Computed values

Within HSE06 hybrid DFT, I on the Te site (I(Te)) in tetragonal ordered Mg₀.₅Cd₀.₂₅Hg₀.₂₅Te (I4̄, #82) (1 in 16) is found to have a calculated max. energy gap near EF of 1.894 eV and a calculated electronic gap between occupied and empty levels of 0.000 eV.